First-principles data

crystal & symmetry & case & method & remark & result \\
\hline
orthorhombic FH2K3(1 0 0) slab & Immm & 3.9 Å slab & r²SCAN+rVV10 & - & γ_surf 0.31 J/m² \\
tetragonal Ir-Zn compound Ir3Zn(1 0 0) slab & I4/mmm & 5.7 Å slab & PBEsol & - & γ_surf 2.80 J/m² \\
tetragonal Hf-Pd-In compound HfPd5In4(1 1 0) slab & P4/mmm & 7.0 Å slab & BEEF-vdW & doubtful & DOS within ~0.2 eV of EF 0.568 states/eV per atom \\
cubic Ho-In compound HoIn3 & Pm-3m & - & PBEsol & - & formation enthalpy -0.47 eV per atom \\
Fe2Co2Pd3Ni & P2/m & Pb substituting for Pd (next to 4 Co, 4 Fe and 4 Pd), 1 in 12 & BEEF-vdW & - & DOS within ~0.4 eV of EF 0.965 states/eV per atom; spin polarisation in the vicinity of the Fermi level -69.24 %; net spin magnetic moment per cell 42.83 μ_B; largest on-site spin moment 2.880 μ_B \\
tetragonal manganese distannide & I4/mcm & tantalum dopant on a tin site, on 1 of 16 sublattice sites & r2SCAN & doubtful & substitutional energy 0.79 eV \\
tetragonal ordered HgSe0.5Te0.5(1 0 0) slab & P-4m2 & 20.2 Å slab & HSE06 & - & CBM depth below vacuum 4.86 eV \\
hexagonal tungsten trioxide & P6/mmm & silver dopant on a tungsten site, on 1 of 6 sublattice sites & r²SCAN+rVV10 & doubtful: the moment doesn't fit the electron count, so bands are partly filled on this k-mesh & calculated energy gap between occupied and unoccupied states 0.000 eV \\
trigonal Ag-Cu-Al compound AgCu3Al6 & P3m1 & - & r2SCAN & - & DOS within ~0.4 eV of EF 0.250 states/eV per atom \\
tetragonal Hg2S4SeZn3 & I-4m2 & - & Stillinger-Weber (force field) & - & minimum optical phonon frequency ω_min at the Γ point (imaginary modes negative) 42.98 cm⁻¹ \\
trigonal Mg-Rh-Pt compound Mg3RhPt2 & P-3m1 & calcium dopant on a magnesium site (next to 4 Pt and 4 Rh), on 1 of 24 sublattice sites & TM & - & DOS within ~0.4 eV of EF 0.252 states/eV per atom \\
orthorhombic La-Pt-Pd compound La2PtPd5 & Pbam & zinc dopant on a platinum site, on 1 of 4 sublattice sites & BEEF-vdW & doubtful: it includes the strain energy of another functional's geometry & substitutional energy 0.50 eV \\
Mg4IrPtIn2 & P-6m2 & - & r²SCAN+SOC & doubtful: it includes the strain energy of another functional's geometry & formation enthalpy -0.48 eV per atom \\
hexagonal Pb6SSe5 & P-62m & - & HSE06 & - & cell volume per atom 29.3 Å3/atom \\
LaAu4Ag2 & I4/mmm & - & MS-PBEl & - & DOS within ~0.4 eV of EF 0.469 states/eV per atom \\
orthorhombic Rh-In compound RhIn3 & Pnma & - & r2SCAN & - & cell volume per atom 20.8 Å3/atom \\
trigonal hafnium platinum selenide (Hf6PtSe2) & P31m & iodine dopant on a selenium site, on 1 of 12 sublattice sites & r2SCAN & - & substitutional energy 2.62 eV \\
triclinic strontium copper oxide (SrCuO4) & P-1 & (0 0 1) surface plane, 6.1 Å slab & HSE06 & - & ionization energy 5.21 eV \\
orthorhombic yttrium cobalt aluminum carbide (YCo2AlC) & Cmcm & - & r²SCAN-L & - & DOS within ~0.4 eV of EF 0.615 states/eV per atom \\
triclinic Ba-Sr-Ca compound Ba5Sr4Ca4 & P-1 & - & r2SCAN & - & DOS within ~0.4 eV of EF 1.343 states/eV per atom \\
Zr4CuAs & P4/mcc & (101) surface, 8.3 Å film & LDA & - & DOS within ~0.2 eV of EF 1.110 states/eV per atom \\
monoclinic Bi3PS3 & P21/m & antimony dopant on a sulfur site (site 2 of 3), on 1 of 12 sublattice sites & optB88-vdW & doubtful: the cells may differ in a second way, such as a distortion that only some of them made, so their differences needn't come from the stated change & calculated largest energy gap near the Fermi level 0.374 eV \\
trigonal CGa2NSc4 & P-3m1 & neutral nitrogen vacancy, supercell size: 32 atoms & vdW-DF2 & - & DOS within ~0.4 eV of EF 0.566 states/eV per atom \\
tetragonal Mg-Y compound Mg5Y(1 0 1) slab & P4/mmm & 6.7 Å slab & r2SCAN & doubtful & DOS within ~0.2 eV of EF 0.863 states/eV per atom \\